DFT results

formula; space group; case; functional; remark; result
Li2PtIn; F-43m; -; DFT (PBEsol); not checked against measurements; square of the Drude plasma energy, (ħω_p)² 50.4 eV²
hydroxylated monoclinic HfO2(-111), with 2.3 terminal OH and 2.3 bridging OH per nm²; -; "C atom (bonded to 3 H and C; one of 4 alike) of intact adsorbed Hf(NEtMe)4, coverage 0.76 per nm²"; r2SCAN ΔSCF on r2SCAN+rVV10 geometries; its lab check passed, but had no case like this; C 1s core ionization energy (relative to the vacuum level of the surface with no adsorbate, calibrated using one experimental peak) 289.63 eV
Si(100)-(2×1):I with one I on each dimer atom; -; etch step (*Si)2(*SiI)SiI + I(g) → (*Si)2SiI2 + *SiI• (I• breaking the Si-Si dimer bond), 1.18 nm² cell; RPBE//r2SCAN+rVV10; "r2SCAN+rVV10 missed its lab check on barriers; a higher saddle may lie on the way; a ligand bridges two atoms, which the equation doesn't show; includes the strain of a crowded layer; its electronic state is in doubt; semilocal DFT tends to lower or remove radicals' barriers; the saddle may be that of another motion"; activation barrier in the reverse direction 0.07 eV
gas-phase dissociation TeH(iPr) → TeH + iPr; -; -; B2GP-PLYP-D3(BJ)//ωB97X-D3(BJ); not checked against measurements; bond cleavage energy at 0 K 2.03 eV
tungsten carbide; P-6m2; Na diffusing by the vacancy mechanism, on W's site, paired with a vacancy of W; PBEsol on r2SCAN geometries; "not checked against measurements; activation energies built on it missed their lab check"; "in-plane migration barrier, (001) plane 3.82 eV; upper bound on the migration barrier for three-dimensional diffusion 4.32 eV; maximum saddle-point energy of the dopant-moving jumps, with the lowest dopant–vacancy pair as zero 1.18 eV"
gas-phase dissociative ionization e⁻ + NEtMe → CH3CH2NCH2⁺ + H + 2 e⁻; -; parent molecule: ethylmethylaminyl radical; r2SCAN-D4//ωB97X-D3(BJ); not checked against measurements; thermochemical reaction threshold ΔE(0 K) 10.23 eV
Ir(111)-(2×2)-O (θ = 1/4, fcc sites); -; Se atom (bonded to 2 H, and to Ir of the surface) of intact adsorbed H2Se, coverage 0.98 per nm²; PBEsol ΔSCF on r2SCAN+rVV10 geometries; "its lab check passed, but had no case like this; its calibration, in a metal, may not carry over"; Se 3d5/2 binding energy (referenced to the Fermi level, calibrated to one measured line) 55.77 eV
polar orthorhombic (Pca21) Hf0.75Zr0.25O2 with Al on 12.5% of the cation sites and compensating vacancies on 3.12% of the O sites; -; stress-free, one quasi-random Hf21Zr7Al4O62 cell, single domain, axis 1 the long one and 3 along the polarization as counted from fluorite; DFT (PBEsol); not checked against measurements; clamped-film piezoelectric coefficient d33,f along c -6.93 pm/V
the reaction Rh(EtCp)(cod)(g) + 81/2 O3(g) → Rh(s) + 15 CO2(g) + 81/2 O2(g) + 21/2 H2O(g); -; cod: 1,5-cyclooctadiene; rev-vdW-DF2; this method missed its lab check, putting depositions too far uphill; "electronic reaction energy ΔE_r -136.64 eV; ΔG at 200 °C with each gas at 1 bar -153.20 eV; ΔG at 300 °C with each gas at 1 bar -156.80 eV; ΔG at 400 °C with each gas at 1 bar -160.30 eV"
tetragonal P42/nmc ZrO2 with Bi substituting 6.25% of the cation sites and charge-compensating vacancies on 1.56% of the O sites; -; stress-free, one quasi-random Zr30Bi2O63 cell; HSE06 hybrid DFT; "the same calculation in r2SCAN+rVV10 missed its lab check; the tetragonal cell is distorted, and is tetragonal only on average"; "average clamped static dielectric constant 37.6; minimum principal value of the static relative permittivity tensor at fixed strain 21.6; intermediate principal static κ at fixed strain 44.5; largest principal static dielectric constant at fixed strain 46.8"
InGaZnO4; P2/m; Cr on Ga's site, Ga and Zn ordered in rows, charge +1, spin 1, about Cs symmetry, nucleus: In with 6 O at 2.14 to 2.23 Å, 3.61 Å from the atom with the most spin, mean of 2 alike; DD-PBE0 on HSE06 geometries; the isotropic part lacks core polarization; "A_iso(¹¹⁵In) 14.9 MHz; b(¹¹⁵In) (A∥ = a + 2b) 1.25 MHz"
In-Ga-Zn oxide (amorphous, 2:3:1 metal atomic ratio); -; "In atom (bonded to 5 O; 3.29 Å from the defect) at an O vacancy (charge +2; the missing O was bonded to 1 In, 1 Ga and 1 Zn; nearest metals In at 2.8 Å, Zn at 2.9 Å, Ga at 3.1 Å, In at 3.3 Å and Ga at 3.5 Å)"; r2SCAN meta-GGA; "such values missed their lab check, which had only other elements; a learned potential made the glass; includes a lasting rearrangement of the glass; the sign means little, as η is near 1"; "quadrupole coupling constant C_Q of ¹¹⁵In -160 MHz; asymmetry parameter of the nuclear quadrupole interaction 0.90"
O at an interstitial site in amorphous In-Zn oxide (In:Zn = 1:1 at. ratio); -; at a site where it rests at charge 0 as a peroxide ion, with O bonded to Zn at 2.04 Å, In at 2.21 Å, Zn at 2.27 Å, and O bonded to Zn at 2.07 Å, In at 2.17 Å, Zn at 2.28 Å; HISS; "a learned potential made the glass; not checked against measurements, and a related check on crystals missed; a single hole may be bound too weakly; one site in one model"; "transition level ε(0/1-) measured down from the CBM 0.75 eV; transition level ε(1-/2-) measured down from the CBM 1.05 eV; transition level ε(0/1-) measured from the VBM 2.08 eV; transition level ε(1-/2-) measured from the VBM 1.78 eV"
gaseous Ru(CO)4(CNMe); -; name: tetracarbonyl(methyl isocyanide)ruthenium; ωB97M-V//ωB97X-D3(BJ); -; "contribution of carbon 2p atomic orbitals to the molecular orbital holding the excess electron in the dissociated anion 42 %; contribution of ruthenium 4d atomic orbitals to the molecular orbital holding the excess electron in the dissociated anion 20 %; contribution of oxygen 2p atomic orbitals to the molecular orbital holding the excess electron in the dissociated anion 19 %; contribution of carbon 2s atomic orbitals to the molecular orbital holding the excess electron in the dissociated anion 8 %; excess-electron orbital weight outside the occupied shells of the isolated atoms (dissociated anion) 7 %; RMS radius of the excess-electron orbital in the fragmented anion 2.1 Å"
Rh_i in amorphous TaC; -; relaxed from the largest voids, mean over sites; PBEsol on r2SCAN geometries; "the same calculation in r2SCAN missed its lab check; a learned potential made the glass; the glass settled further at some sites; other atoms move most in some hops; single hops understate the barrier to diffusion"; "lowest single-hop migration barrier 2.00 eV; solution energy at the saddle point of the lowest-barrier hop, relative to bulk Rh 0.65 eV"
one Pt atom on defect-free freestanding single-layer InSe; -; where it lands; r2SCAN+rVV10; this method missed its lab check; distance of the atom from the monolayer mid-plane 2.56 Å
gas-phase dissociative ionization e⁻ + AlCl3(PMe3) → AlCl2(PMe3)⁺ + Cl + 2 e⁻; -; -; PBE0-D3(BJ)//ωB97X-D3(BJ); not checked against measurements; thermochemical reaction threshold ΔE(0 K) 10.85 eV
Σ57 (227)[1-10] symmetric tilt grain boundary in CsCl-type NiAl; -; -; DFT (PBEsol); not checked against measurements; W_sep 3.68 J m⁻²
gaseous Ir(O)H2; -; name: dihydridooxoiridium; binary-encounter-Bethe (BEB) theory on Hartree-Fock orbitals with an ωB97M-V threshold; "not checked against measurements; Hartree-Fock's electronic state may differ from DFT's"; "total electron-impact ionization cross section at the peak 7.36 Å²; electron energy at the peak of the ionisation cross section 82 eV"
In-Ga-Zn oxide (amorphous, 3:1:1 metal atomic ratio); -; "O atom (bonded to 4 In; 2.99 Å from the defect) (the higher in shift of 2 such) at interstitial H (charge -1; as H on metal; nearest metals In at 2.0 Å, In at 2.0 Å, In at 2.8 Å, In at 2.9 Å and In at 3.0 Å)"; r2SCAN meta-GGA; "not checked against measurements; a learned potential made the glass; usually not the lowest form at this charge; includes a lasting rearrangement of the glass; without the cell's charged background, about 0.2 eV higher per unit of positive charge; with the core hole its sign may differ"; "initial-state oxygen 1s core-electron binding energy minus its mean value in the film without defects 0.03 eV; initial-state O 1s core-level binding energy shift relative to the same atom in the defect-free structure 0.11 eV"
aluminum nitride; P6_3mc; ordered Ga-for-Al substitution (1 per 4 Al sites), wurtzite structure, neutral Al3GaN4 cell of symmetry P3m1, Ga fills whole (0001) planes, in tension along [0001], other stresses relaxed; r2SCAN meta-GGA; -; "Cauchy stress at 15% tensile strain 40.4 GPa; Cauchy stress at 16.2% tensile strain 39.9 GPa; Cauchy stress at 17.5% tensile strain 38.0 GPa"
otherwise H-covered Si(001)-2×1, with its top two layers of Ge; -; "reaction Cl* + H* → HCl(g) (recombinative desorption; both atoms leave one Ge atom) with both atoms from the first of two neighbouring top atoms that aren't dimerised (GeH-Cl and GeH-H), 2.36 nm² cell"; ωB97M-V//r2SCAN+rVV10 with a CCSD(T) cluster correction; not checked against measurements; "reaction energy with products at infinite separation 1.51 eV; E_rxn, adsorbed final state, no desorption 1.36 eV; desorption energy of the gaseous product 0.15 eV"
cleavage of the PbF–F bond in gas-phase PbF2; -; -; CCSD(T)//ωB97X-D3(BJ); not checked against measurements; bond cleavage energy at 0 K 4.48 eV
Ru self-diffusion along the Σ13 (31-40)[0001] symmetric tilt grain boundary in hcp Ru; -; -; DFT (PBEsol); "the same calculation in r2SCAN missed its lab check; may depend on the cell's width"; change in diffusion activation energy from bulk to boundary (direction of lowest activation energy) -2.89 eV
Si DB with Si_2O backbonding near the interface of ZrO2/SiO2/Si(001); -; 0.6 Å into the Si from interface 1, the upper (001) face of Si against SiO2; HSE06 hybrid DFT; "one site in one model; this method failed its lab check"; "E_t − E_v (+1/0), Si 0.41 eV; CTL (+1/0) depth below the Si CBM 0.71 eV; trap energy E_T − E_V for the +1/0 transition, with respect to the a-SiO2 valence band 4.38 eV; trap level (+1/0) below E_C of a-SiO2 3.09 eV; trap energy E_T − E_V for the +1/0 transition, with respect to the a-ZrO2 valence band 3.51 eV; trap level (+1/0) below E_C of a-ZrO2 1.56 eV"
nitrogen incorporated in place of oxygen in an amorphous oxide of In, Ga and Zn in the atomic ratio 10:1:1; -; at an O site originally bonded to In at 2.09 Å, In at 2.15 Å, In at 2.26 Å, In at 2.42 Å, Fermi level at the conduction band minimum, against ½N2 and ½O2; r2SCAN meta-GGA; "a learned potential made the glass; not checked against measurements, and a related check on crystals missed; one site in one model"; ΔE_f (charge -1) 4.21 eV
MoAs2; C2/m; r2SCAN structure, axes b < c < a; r2SCAN + Boltzmann transport with a constant mean free path; "this method missed its lab check; the bands' parts of the mean Hall coefficient nearly cancel, so unequal scattering could change even its sign; so anisotropic that a polycrystal's value can lie far from the mean"; "Hall carrier concentration n_H at 295 K (from the magnitude of the mean R_H) 2.64 ×10²² cm⁻³; Hall mobility per nanometre of carrier mean free path (T = 295 K) 0.885 cm2/V·s"
YCu2Si2; I4/mmm; r2SCAN structure; r2SCAN + spin-orbit coupling + Boltzmann transport with a constant mean free path; the same calculation in r2SCAN missed its lab check; "Hall carrier concentration n_H at 295 K (from the magnitude of the mean R_H) 1.89 ×10²² cm⁻³; Hall mobility per nanometre of carrier mean free path (T = 295 K) 2.06 cm2/V·s"
glassy Ga2O3; -; "O atom (bonded to 3 Ga; 3.56 Å from the defect) at interstitial H (charge +1; as a hydroxyl; nearest metals Ga at 2.4 Å, Ga at 2.4 Å, Ga at 2.7 Å, Ga at 2.7 Å and Ga at 2.7 Å)"; r2SCAN meta-GGA; "not checked against measurements; a learned potential made the glass; without the cell's charged background, about 0.2 eV higher per unit of positive charge; with the core hole its sign may differ"; "initial-state oxygen 1s core-electron binding energy minus its mean value in the film without defects 0.74 eV; initial-state O 1s core-level binding energy shift relative to the same atom in the defect-free structure 0.34 eV"
fully strained (unrelaxed in-plane) epitaxial Au layer on Pd(110); -; 2 monolayers; r2SCAN+rVV10; "the program warned about an electronic state; the slab's magnetism may be an artefact"; "E_vac − E_F 5.10 eV; minimum interatomic distance between the first monolayer and substrate Pd 2.81 Å; net atomic charge from Bader analysis, per first-layer atom -0.03 e; magnitude of the Hirshfeld spin moment per top-layer atom 0.01 μ_B; first moment of the top layer's d-projected DOS relative to E_F -3.40 eV"
single-atom H adsorbate on the W(110) facet; -; -; rev-vdW-DF2; -; nearest-neighbour H_ads–W_surf distance 1.92 Å
B2* on Si-terminated C54-TiSi2(111); -; -; RPBE//rev-vdW-DF2; the same calculation in rev-vdW-DF2 missed its lab check; ΔE_form (ref. BH3(g) and H2(g)) -1.21 eV